| Compound | Case | Functional | Remark | Distance of the closest tantalum atom from the vacancy site in the optimised geometry [Å] | Distance of the closest scandium atom from the vacancy site in the optimised geometry [Å] | Distance of the closest nitrogen atom from the vacancy site in the optimised geometry [Å] | Distance of the closest aluminum atom from the vacancy site in the optimised geometry [Å] | Relaxed nearest-neighbour distance from the displaced N to Ta [Å] | Distance from the moved N to the nearest N (after relaxation) [Å] |
|---|---|---|---|---|---|---|---|---|---|
| zero-bias junction of w-Al$_{0.67}$Sc$_{0.33}$N(0001) with Ta-terminated TaN(111) on both sides | 8 cation planes thick, ordered alloy with zigzag chains of the rarer cation, rock-salt TaN strained to fit the film, abrupt single-domain model, polarized from bottom to top, with one N moved from the film's outermost layer into the electrode at the bottom interface, one per 55 Å², neutral cell | r2SCAN+rVV10 | not checked against measurements; the electrode is strained by up to 5.4%; an electrode reconstructed | 1.92 | 1.99 | 2.83 | 1.78 | 2.11 | 2.60 |